Simulation summary

HfZrO4 in Pc, Al on Zr's site next to Ga on Hf's site, polar orthorhombic phase, Hf and Zr in alternate (001) planes, charge -1, spin 1/2, about C1 symmetry, nucleus: Hf with 7 O at 2.02 to 2.27 Å, 3.23 Å from the atom with the most spin; DD-PBE0 on HSE06 geometries (remark: this charge is never the stable one; the isotropic part lacks core polarization); isotropic hyperfine coupling constant of ¹⁷⁷Hf: -1.57 MHz; ¹⁷⁷Hf anisotropic hyperfine parameter b (A∥ = a + 2b): -0.03 MHz
monoclinic HfO2 in P21/c, Ba on Hf's site next to W on Hf's site, charge +1, spin 1/2, about C1 symmetry, nucleus: Hf with 7 O at 1.97 to 2.62 Å, 2.25 Å from the atom with the most spin; PBEsol on HSE06 geometries (remark: a lower, rearranged state exists; the isotropic part lacks core polarization); isotropic hyperfine coupling constant of ¹⁷⁷Hf: -17.7 MHz; ¹⁷⁷Hf anisotropic hyperfine parameter b (A∥ = a + 2b): 0.34 MHz
cubic yttrium sesquioxide in No. 206, Hf replacing Y adjacent to interstitial H (Hf_{Y}–H_{i}), charge -1, spin 1/2, on the Y site with 6 O at a mean 2.28 Å, about C1 symmetry, nucleus: Hf with 6 O at 2.06 to 2.14 Å, part of the defect, 3.52 Å from the atom with the most spin; DD-PBE0 on HSE06 geometries (remark: hardly checked against measurements for such a metal; the isotropic part lacks core polarization); isotropic hyperfine coupling constant of ¹⁷⁷Hf: 13.1 MHz; ¹⁷⁷Hf anisotropic hyperfine parameter b (A∥ = a + 2b): 0.21 MHz
wurtzite AlN in P63mc, Hf on Al's site next to Hf on Al's site, charge +1, spin 1/2, about Cs symmetry, nucleus: Hf with 4 N at 2.03 to 2.08 Å, part of the defect and with the most spin, mean of 2 alike; hybrid DFT (HSE06) (remark: hardly checked against measurements for such a metal; the orbital term is left out, and may be large; the isotropic part lacks core polarization); isotropic hyperfine coupling constant of ¹⁷⁷Hf: 45.8 MHz; ¹⁷⁷Hf anisotropic hyperfine parameter b (A∥ = a + 2b): 24.8 MHz
HfSiO4 in I41/amd, Si on Hf's site next to a vacancy of Hf, charge 0, spin 1, about C1 symmetry, nucleus: Hf with 8 O at 1.98 to 2.38 Å, 3.98 Å from the atom with the most spin; hybrid DFT (HSE06) (remark: the isotropic part lacks core polarization); isotropic hyperfine coupling constant of ¹⁷⁷Hf: -5.83 MHz; ¹⁷⁷Hf anisotropic hyperfine parameter b (A∥ = a + 2b): -0.23 MHz
θ-aluminum(III) oxide in No. 12, Ga replacing Al adjacent to Hf replacing Al (GaAl–HfAl), charge 0, spin 1/2, on the Al site with 4 O at a mean 1.77 Å and the Al site with 6 O at a mean 1.93 Å, about C1 symmetry, nucleus: Hf with 6 O at 2.02 to 2.25 Å, part of the defect and with the most spin; DD-PBE0 on HSE06 geometries (remark: hardly checked against measurements for such a metal; this charge is never the stable one; the orbital term is left out, and may be large; the isotropic part lacks core polarization); isotropic hyperfine coupling constant of ¹⁷⁷Hf: 215 MHz; ¹⁷⁷Hf anisotropic hyperfine parameter b (A∥ = a + 2b): 9.39 MHz